Simulation summary

[r2SCAN] ScIr2Ga (space group P4/mmm, no. 123): magnitude of e²qQ/h at the Ga site = 9.34 MHz, max. NQR freq. (Ga) = 4.67 MHz
[r2SCAN] Ag7Zn2Al3 (space group P2/m, no. 10): Ag-4d N(E_F) per eV per Ag atom = 0.048, Zn-3d N(E_F) per eV per Zn atom = 0.007, Al-3p N(E_F) per eV per Al atom = 0.41
[r²SCAN + spin-orbit coupling] LiPaSnS4 (space group Imma): electronic band gap at the r2SCAN+SOC level = 0.52 eV
[r²SCAN+rVV10] Y4AsTe2S (space group P2/m, no. 10): E_form = -1.86 eV/atom
[r2SCAN] Ca2Co2SiC (space group Immm): unscreened Drude ħω_p = 3.65 eV, minimum unscreened plasma energy over polarizations = 0.73 eV, lowest-energy plasmon = 13.75 eV, percentage of solar radiation absorbed by an opaque slab = 51 %, VLT (10 nm film) = 38 %, spectral extent of optical hyperbolicity = 0.56 eV
[r2SCAN] Sc2ZrNiAu2Al3 (space group Amm2, no. 38): K_0 = 126 GPa
[r2SCAN] Ta4MoIr5 (space group P4/mmm, no. 123): total DOS at the Fermi energy calculated with SOC = 0.71 per eV per atom
[r2SCAN] NbMo (space group Imma, no. 74): interband contribution to ε_2 at 0.5 eV = 50, interband contribution to ε_2 at 0.75 eV = 62, interband contribution to ε_2 at 1 eV = 46, interband contribution to ε_2 at 1.25 eV = 35, interband contribution to ε_2 at 1.5 eV = 29, interband contribution to ε_2 at 2 eV = 25
[r2SCAN] Cu2IrIn (space group P4/mmm, no. 123): ratio of absorption cross-section to particle volume for a small sphere suspended in water at wavelengths of 400 to 700 nm = 16 μm²/μm³, ratio of absorption cross-section to particle volume for a small sphere suspended in water at wavelengths of 700 to 1350 nm = 5.2 μm²/μm³
[r²SCAN+U] TmNi2SbO6 (space group R3, no. 146) (remark: 4f levels left out): energy above hull (E_hull) = 27 meV per atom, crystallographic density D_x = 7.38 g/cm3, net non-4f magnetic moment = 0.00 μB per formula unit, energy of formation including the spin-orbit interaction = -2.124 eV/atom
[r2SCAN] Ti2NbAs2 (space group P4/mbm) (remark: metallic, and in good metals electrons carry most of the heat): ratio of bulk to shear moduli (K/G) = 2.33, longitudinal wave speed c_L = 5.90 km/s, transverse sound velocity = 3.08 km/s, Debye-averaged speed of sound = 3.45 km/s, θ_Debye = 405 K, minimal lattice thermal conductivity (k_min) = 1.0 W/m-K
[r2SCAN] K4Tl3ScO8 (space group R-3m, no. 166): n(Sc 3d) per atom summed over filled states = 1.1, occupied Sc 3d band center relative to the valence band maximum = -2.11 eV, n(O 2p) per atom summed over filled states = 5.0, occupied O 2p band center relative to the valence band maximum = -1.56 eV